formula & symmetry & case & method & remark & result & lab value \\
\hline
Zn-Pd-In compound ZnPd$_2$In & P6$_3$/mmc, No. 194 & - & PET-OMat-S (machine-learned potential) & - & E − E(Fm$\bar{3}$m) 134.9 meV atom⁻¹ & - \\
Fe-Co-Pd-Ni compound Fe$_3$Co$_3$PdNi$_5$ & Pmm2, No. 25 & 12 GPa & PBEsol & - & near-Fermi-level density of states (DOS, window half-width ≈ 0.4 eV) 0.839 states/eV per atom; spin polarisation near the Fermi level -41.81 %; highest spin magnetic moment among all atomic sites 2.741 μB & - \\
IrRuZnGa & F-43m & -2% biaxial strain in the (110) plane & r²SCAN & - & near-Fermi-level density of states (DOS, window half-width ≈ 0.2 eV) 0.849 states/eV per atom; average v$_F$ 4.705 10⁵ m/s; E(ε) − E(0) 14.95 meV atom⁻¹; half-trace of the in-plane stress tensor (compression negative) -9.107 GPa & - \\
zinc-blende GaN & - & -0.8% uniaxial deformation along [110] & r²SCAN & - & electron effective mass m* 0.17 m₀ & unstrained GaN (zincblende, F-43m): electron mass 0.15 m_e \\
Hf-Fe-Pd compound HfFePd$_6$ & P4/mmm, No. 123 & -0.8% isotropic strain within the (001) plane & PET-OMat-S (machine-learned potential) & - & average volume per atom 15.3 Å³ per atom & - \\
MnFe2PtPd2 & C2/m & - & r²SCAN & - & average volume per atom 14.2 Å³ per atom & - \\
CuSr$_2$N$_2$O$_8$ & C2/m, No. 12 & - & PBEsol & doubtful & formation energy from the elements -1.23 eV/atom & - \\
In$_5$GaAlP$_7$ (indium gallium aluminum phosphide) & R3m, No. 160 & -1.2% isotropic strain within the (0001) plane & PBEsol & - & calculated band gap 0.67 eV & - \\